Calculated properties

monoclinic Sr2TiIrO6 (strontium titanium iridium oxide) (space group C2/m, no. 12) by r2SCAN meta-GGA → mass density 7.046 g/cm^3, average nearest-neighbor distance 2.084 Å, a-axis length 9.603 Å, cell parameter along the b axis 5.538 Å, lattice parameter c 5.557 Å, cell angle beta (conventional cell) 125.4 °
tetragonal Sc5AgSe8 (scandium silver selenide) (space group I-4, no. 82) by HSE06 hybrid DFT → mass density 4.857 g/cm^3, average nearest-neighbor distance 2.644 Å, a-axis length 9.187 Å, lattice parameter c 7.813 Å, average Sc-site bond length (8 nearest neighbors) 2.940 Å
monoclinic Li2Al2SeTe3 (space group C2, no. 5) by r2SCAN meta-GGA → mass density 3.893 g/cm^3, average nearest-neighbor distance 2.533 Å, a-axis length 12.98 Å, cell parameter along the b axis 6.307 Å, lattice parameter c 6.208 Å, cell angle beta (conventional cell) 117.3 °
Al6SbAs5 (space group R3) by HSE06 hybrid DFT → mass density 3.820 g/cm^3, average nearest-neighbor distance 2.475 Å, a-axis length 7.034 Å, lattice parameter c 20.04 Å, average Sb-site bond length (4 nearest neighbors) 2.619 Å
tetragonal Ti2RuNi2Si5 (titanium ruthenium nickel silicide) (space group I4mm, no. 107), ordering with I4mm symmetry, 56% of pairs unlike by r2SCAN meta-GGA → mass density 5.950 g/cm^3, average nearest-neighbor distance 2.478 Å, a-axis length 3.867 Å, lattice parameter c 33.94 Å
monoclinic intermetallic Mn3Fe9NiPt2 (space group Cm, no. 8) by DFT (PBEsol) (remark: doubtful) → mass density 10.73 g/cm^3, average nearest-neighbor distance 2.407 Å, a-axis length 4.440 Å, cell parameter along the b axis 7.563 Å, lattice parameter c 10.46 Å, cell angle beta (conventional cell) 100.5 °
monoclinic intermetallic Rh2Au4In7Sn (space group Pm, no. 6) by r2SCAN meta-GGA → mass density 10.28 g/cm^3, average nearest-neighbor distance 2.739 Å, a-axis length 7.420 Å, cell parameter along the b axis 4.243 Å, lattice parameter c 10.14 Å, cell angle beta (conventional cell) 104.0 °
Y4Ag3Hg (space group P4/mmm) by r2SCAN meta-GGA → mass density 7.541 g/cm^3, average nearest-neighbor distance 3.150 Å, a-axis length 3.636 Å, lattice parameter c 14.66 Å, average Hg-site bond length (8 nearest neighbors) 3.194 Å